RPBE run on Ag diffusion along the coincidence interface of Cu(111) with Ru(0001), 13:12 interface supercell, azimuthal rotation 16.1°, misfit strain of -2.7% and -2.7% taken up by Ru (remark: the same calculation in r2SCAN missed its lab check; an idealized interface) finished: relative energy of substitutional Ag, referenced to the most stable Ag state there = 0.00 eV, energy of the Ag_Cu–V_Cu pair relative to the most stable Ag state there = 0.68 eV